First-principles data

[a mean-field microkinetic model on RPBE//rev-vdW-DF2 (worse than guessing on published processes)] H2-based thermal ALD of iridium on Ir(111) from the acetylacetonate precursor Ir(C2H4)2(acac), doses: 10 Pa for 2 s then 100 Pa for 10 s, with 5 s purges, acac: acetylacetonate (remark: this model missed its lab check; the model has no sink for the precursor's carbon, so any that stays limits growth; no growth of Ir; that may be false, as this functional puts deposition too far uphill): net Ir growth per cycle (100 °C) = 0.00 atoms/nm², net Ir growth per cycle (200 °C) = 0.00 atoms/nm², net Ir growth per cycle (300 °C) = 0.00 atoms/nm², net Ir growth per cycle (400 °C) = 0.00 atoms/nm²